Simulation summary

CdO (Fm-3m), Er substituting for Cd, 1 in 16
functional: HSE12s
net μ_spin per cell: 3.006 Bohr magnetons
largest local magnetic moment (spin contribution): 3.045 Bohr magnetons

Nb2PdSi2 (P4/mbm, No. 127)
functional: WC
computed bandgap energy: 0.00 eV

SrBiNO5 (P1, No. 1), substitutional tin impurity at the bismuth site, sublattice concentration 1/4
functional: MACE-MPA-0+D3(BJ) (machine-learned potential)
energy of substitution: 0.08 eV

HfPtSi2 (Pmn21, No. 31), (010)-oriented surface, 11.4 Å slab
functional: PET-OMat-S (machine-learned potential)
surface energy σ: 1.60 J m⁻²

BaMg3 (P63/mmc, No. 194)
functional: DFT (r2SCAN)
remark: doubtful: it includes the strain energy of another functional's geometry
E_form: 0.04 eV per atom

Ag3Cu2Al3 (P3m1, No. 156), neutral vacancy on the copper sublattice (next to 3 Ag and 9 Cu), supercell size: 32 atoms
functional: DFT (PBEsol)
N(E) within ~0.4 eV of EF: 0.299 states/eV per atom

Nb4MoS10 (R3m, No. 160), neutral vacancy on the sulfur sublattice (site 1 of 10), 45-atom supercell, referenced to the pure elements
functional: HSE06+D3(BJ)
remark: doubtful: it includes the strain energy of another functional's geometry
E_form: 2.70 eV

La2MnZnN (P4/mmm, No. 123), neutral vacancy on the zinc sublattice, 30-atom supercell, referenced to the pure elements
functional: hybrid DFT (HSE06)
remark: doubtful: it includes the strain energy of another functional's geometry
E_form: 1.21 eV